According to optB88-vdW//rev-vdW-DF2, the reaction WOCl4(g) → W(s) + 2 Cl2(g) + 1/2 O2(g) (remark: this method missed its lab check, putting depositions too far uphill) has an electronic reaction energy of 7.44 eV, a reaction free energy with each gas at 1 bar (200 °C) of 6.45 eV, a reaction free energy with each gas at 1 bar (300 °C) of 6.26 eV and a reaction free energy with each gas at 1 bar (400 °C) of 6.07 eV.

At the HSE06-D3//r2SCAN+rVV10 level, SiH2Cl2 adsorbed on fluorinated rutile TiO2(110), with 5.2 terminal F and 5.2 bridging F per nm² (coverage 0.87 per nm², reacted: split into SiHF2Cl (with F2 from the surface, unbound) and HCl (unbound), 1 Si-H and 1 Si-Cl bonds opened and 1 Cl-H bond formed) (remark: not checked against measurements; electrons probably enter the slab's conduction band, so it's sensitive to the cell and method; depends on the slab's thickness; the surface is metastable, as it has a lower form; other products may be lower) shows a reactive adsorption energy from the gas (negative if exothermic) of -1.54 eV.

At the PBEsol on rescaled r2SCAN geometries level, H_i diffusion in Pd (palladium) (space group #225) (remark: the same calculation in r2SCAN missed its lab check on activation energies; run without spin, though r2SCAN would give the crystal moments) shows a migration barrier for diffusion in three dimensions (without zero-point energy) of 0.27 eV and a migration barrier for diffusion in three dimensions (with zero-point energy from r2SCAN) of 0.39 eV.

According to hybrid DFT (HSE06), a N atom occupying an O lattice site in MgO (magnesium oxide) (charge 0, spin 1/2, about D3d symmetry, nucleus: O with 6 Mg at 2.10 to 2.12 Å, 2.96 Å from the atom with the most spin, mean of 6 alike) has a net p spin on the atom (in its PAW sphere) of 0.022 electrons.